HSE06 on r2SCAN geometries predicts that β-phase Ga₂O₃ (C2/m) at a doping level of 1.6×10²¹ cm⁻³ (Ta substituting for 4.17% of the Ga atoms) (periodic array of neutral dopants, site beside 6 O, at the undoped r2SCAN lattice, site symmetry m, no spin-orbit coupling) (remark: not checked against measurements) has a computed ⟨E⟩ − Ev of the majority-spin impurity band in the bandgap of 3.65 eV, a computed low-energy edge of the spin-majority impurity band (IB) in the forbidden gap, measured from the VB top of 3.57 eV, a computed height of the majority-spin in-gap dopant band top above the VB edge of 3.70 eV, a filling fraction of the dopant-induced majority-spin band in the gap of 100 %, a projection of the spin-up (majority) in-gap impurity band onto the Ta atom of 78 % and a fraction of the majority-spin in-gap impurity band localized on the nearest neighbors of Ta of 10 %. rev-vdW-DF2//r2SCAN+rVV10 gives the removal of one surface atom as CF4(g) on initially bare 4H-SiC(11-20), after adsorbing 11.2 F per nm² (1.07 nm² cell) (remark: not checked against measurements; a rebuilt layer, which a real surface needn't reach; an upper bound) an energy of removal at the most favourable site found, using surface ligands where any are needed of 8.66 eV. RPBE on r2SCAN geometries predicts that In impurity in iridium monosilicide (space group #62) (rich limits set by the pure elements or spontaneous vacancies, ignoring other compounds) (remark: the same calculation in r2SCAN missed its lab check; this route is in doubt) has an equilibrium Ea for Si-vacancy-assisted diffusion from the ground-state site, Ir-rich of 2.87 eV and a Q (V_Si mechanism, equilibrium, Si-rich, from the most stable site) of 5.67 eV. HSE gives a Cuᵢ-Mg_{Hf} pair in monoclinic hafnium(IV) oxide (space group #14) (charge 0, spin 1/2, about C1 symmetry, nucleus: Hf with 7 O at 2.07 to 2.22 Å and 1 Cu at 2.65 Å, 2.65 Å from the atom with the most spin) (remark: hardly checked against measurements for such a metal; the isotropic part lacks core polarization) an isotropic hyperfine coupling constant of ¹⁷⁷Hf of -4.38 MHz and a ¹⁷⁷Hf dipolar HFC A_dip (A∥ = A_iso + 2A_dip) of -0.23 MHz. GGA-PBEsol gives amorphous solid Ru₃₅Mo₆₅ (melt-quenched) (remark: not fully relaxed; a learned potential made the glass) a density of states at the Fermi energy N(EF) of 0.92 states/(eV atom). r²SCAN predicts that Br_{F} in orthorhombic yttrium(III) fluoride (space group #62) (on the 4c site with 3 Y + 8 F neighbours at a mean 2.63 Å) has a shortest Br–Y bond length, q = -4 of 2.70 Å and a Br displacement from the ideal lattice site, charge state -4 of 0.34 Å. LAK with a full core hole on r2SCAN geometries gives an O atom (neighbours Ga at 1.86 Å (which has 4 O), Zn at 1.96 Å (5 O), In at 2.22 Å (6 O), In at 2.30 Å (5 O); 1.55 Å from the defect) at an O vacancy (charge +2; the missing O was bonded to 3 In and 1 Zn; nearest metals In at 1.8 Å, Zn at 2.2 Å, In at 2.4 Å, In at 2.6 Å and Zn at 3.3 Å) in amorphous InGaZnO₄ quenched at 270 K/ps (1 eV broadening, energy scale calibrated to ZnO's measured peak) (remark: such values missed their lab check; a learned potential made the glass; includes a lasting rearrangement of the glass) an O K-edge onset energy (σ = 0.25 Mb) of 532.15 eV, a center of mass of the O K-edge XAS spectrum between 528 and 548 eV of 538.55 eV, a X-ray absorption peak energy Ep (O K edge, 1st of 2 peaks) of 534.1 eV and a position of the 2nd of 2 oxygen K-edge absorption peaks of 543.4 eV. r2SCAN-D4/SMD//B3LYP-D4 with no outer waters and a literature proton hydration energy predicts that the loss of H⁺ from [Zr(C₃H₃O₄)(OH)(H₂O)₄]²⁺ to form [Zr(C₃H₂O₄)(OH)(H₂O)₄]⁺ in aqueous solution (ligand, in any protonation state: malonate) (remark: the same calculation in ωB97M-V/SMD missed its lab check; the method's mean absolute error on like measurements is 4.0 log units) has an acidity constant pK_a at 25 °C of -4.8.